Computed values

Crystal, Space group, Case, Functional, Remark, Smallest-magnitude principal value of the ³¹P hyperfine tensor [MHz], Intermediate-magnitude principal value of the ³¹P hyperfine tensor [MHz], ³¹P principal hyperfine coupling constant (largest in magnitude) [MHz]
zinc-blende indium(III) phosphide, "F-43m, #216", "indium-on-phosphorus antisite (In_{P}), charge -1, spin 1/2, about Cs symmetry, nucleus: P with 4 In at 2.54 to 2.57 Å, 4.32 Å from the atom with the most spin", HSE, the isotropic part lacks core polarization, 31.0, 33.0, 72.1
Si2N2O, Cmc21, "C on N's site next to P on Si's site, charge -1, spin 1/2, about C1 symmetry, nucleus: P with 1 C at 1.71 Å, 1 O at 1.74 Å and 2 N at 1.74 to 1.86 Å, part of the defect and with the most spin", HSE, this charge is never the stable one; the isotropic part lacks core polarization, 3018, 3060, 3430